## Ba2Pd3Ag [R-3m]
r2SCAN results
resistivity times mean free path along worst axis: 19.2 ×10⁻¹⁶ Ω m²

## Mg-Au-Sn compound Mg$_{2}$Au$_{6}$Sn [C2/m]
r2SCAN results
resistivity times mean free path along worst axis: 14.2 ×10⁻¹⁶ Ω m²

## Sr-Mg-Zn compound Sr$_{3}$Mg$_{9}$Zn$_{2}$ [Immm]
r2SCAN results
resistivity times mean free path along worst axis: 21.9 ×10⁻¹⁶ Ω m²

## Ca-Y-Mg compound CaYMg$_{2}$ [P4/mmm]
r2SCAN results
resistivity times mean free path along worst axis: 27.6 ×10⁻¹⁶ Ω m²